Q: What does r2SCAN+rVV10 give for Pd3Au6Sn [Cmmm, No. 65]?
A: The K0 is 169 GPa.

Task: estimate the r²SCAN result for a He interstitial (He(i)) in Y4Al2C5 [P2/m, No. 10].
Answer: change in total magnetization of the cell upon insertion of one He atom 0.00 Bohr magnetons

Task: estimate the HSE06 result for TlNbO3 [P4mm].
Answer: calculated energy gap 2.57 eV

Q: What does r²SCAN give for Mn2Co2NiGeSb [Pmn21, No. 31]?
A: The magnetization M is 1.31 μB per atom.

Task: estimate the r²SCAN result for Mn2Pd3Pb [Pmmm, No. 47].
Answer: largest atomic magnetic moment 4.17 Bohr magnetons, saturation magnetic polarisation Js 0.00 T, absolute spin polarisation at the Fermi level 0.00 % and energetic preference for ferromagnetism over the lowest-lying alternative ordering -86 meV per magnetic atom

Task: estimate the r²SCAN result for a (311)-oriented surface of alpha-thorium.
Answer: E_vac − EF 3.30 eV
Experiment gives Th (Fm-3m) a work function of 3.4 eV (value at 0 K).

Task: estimate the r²SCAN result for the (103) surface of CoTe3 [Pnnm] (slab: large).
Answer: energy of adsorption of COOH (r²SCAN meta-GGA) -0.35 eV, energy of adsorption of HCOO (r²SCAN meta-GGA) -0.55 eV and r²SCAN relative adsorption energy ΔΔE_ads(COOH − HCOO) 0.21 eV

Task: estimate the r2SCAN+rVV10 result for K2Mo6Se3S3 [P-3, No. 147].
Answer: mean atomic volume 21.6 A^3/atom

Task: estimate the r²SCAN result for a (10-11)-oriented surface of Nb2O3 (niobium(III) oxide) [R-3, No. 148] (remark: on (10−11), next to Nb).
Answer: r2SCAN E_act for surface dissociation of CH4 (gas-phase initial state) 0.77 eV, CH4 dissociation barrier relative to the adsorbed molecule at the r2SCAN level 1.00 eV, DFT-r2SCAN transition-state energy for bond cleavage in CH4 0.77 eV and adsorption energy ΔE_ads of CH4 dissociated into neighboring fragments, calculated with r2SCAN 0.09 eV

Task: estimate the r²SCAN result for Ta2VC3 [C2/m, No. 12].
Answer: shear elastic modulus 220 GPa and tensile modulus 528 GPa

Q: What does r2SCAN+rVV10 give for Cs4RbTh10Ga24 [Pmma, No. 51] (remark: the magnetic order is undecided)?
A: The magnetization M is 0.01 μB per atom.

Task: estimate the r²SCAN result for LiSrLaTeO6 [Pc, No. 7].
Answer: mean atomic volume 12.6 A^3/atom